DFT results

Formula	System	Theory	Remark	Result
anatase TiO2 supercell of 8 formula units with 1 Al and 1 P substituting for Ti	space group P1, fully optimized lattice, most stable atomic arrangement found	HSE06 on r2SCAN+rVV10 geometries	not checked against measurements	calculated band gap 3.62 eV
CsCl-type OsAl	-	LAK	not checked against measurements	product ρλ of resistivity and mean free path (constant mean free path) 5.65 ×10⁻¹⁶ Ω m²